Simulation summary

Task: estimate the DFT-r2SCAN result for an O atom (bonded to 2 In and 1 Ga; 3.65 Å from the defect) at interstitial H (charge +1; as a hydroxyl; nearest metals In at 2.3 Å, Ga at 2.4 Å, In at 2.5 Å, Ga at 2.6 Å and Ga at 2.9 Å) in am-InGaZnO4 (remark: such values missed their lab check; a learned potential made the glass).
Answer: oxygen-17 quadrupolar coupling C_Q 4.09 MHz and electric field gradient asymmetry parameter 0.13